Calculations on an O atom (bonded to 1 Ga and 3 Zn; 2.50 Å from the defect) at interstitial H (charge +1; as a hydroxyl; nearest metals Ga at 2.5 Å, Ga at 2.6 Å, Ga at 2.7 Å, In at 2.8 Å and Zn at 2.8 Å) in amorphous InGaZnO4 (cooled at 270 K/ps) with DFT (r2SCAN) (remark: not checked against measurements; a learned potential made the glass; without the cell's charged background, about 0.2 eV higher per unit of positive charge; with the core hole its sign may differ) yield an O 1s binding energy shift without final-state effects, relative to the O average in the defect-free film of -0.71 eV and a change in the atom's initial-state O 1s binding energy on introducing the defect of 0.03 eV.